Calculated properties

When Pb5Se4Te in P3m1 is calculated with SevenNet-l3i5 (machine-learned potential), the formation energy is -0.43 eV per atom.

When NbZr2HfO8 in I4/mmm, tetragonal is calculated with DFT (PBEsol), the density of states within about 0.4 eV of the Fermi energy is 0.388 states/eV per atom.

We ran vdW-DF3-opt1 on Cu2C2N2TeSe in P3m1, trigonal and found that its volume is 21.2 Å³ per atom.

We ran MACE-MPA-0+D3(BJ) (machine-learned potential) on TlLiO in C2/m, monoclinic and found that its wavenumber of the lowest-lying optical phonon at the Brillouin zone centre (negative if imaginary) is 43.58 cm⁻¹.

When Tm2O2Se (thulium oxyselenide) in P-3m1, trigonal is calculated with hybrid DFT (HSE06), the max. atomic spin moment ms is 1.976 μB.

We ran HLE17 on NiAs-type MgTe in P63/mmc and found that its electron effective mass is 0.31 m_0.

We ran SCAN on Sn2Mn3S2 in R-3m, rhombohedral (remark: doubtful: it relaxed to a cell whose proportions differ from the given one's by over 8%) and found that its total magnetic moment per atom is 1.43 μB/atom.

When SnHgAg2STe3 in Cc, monoclinic is calculated with DFT (r2SCAN), the formation energy is -0.20 eV per atom.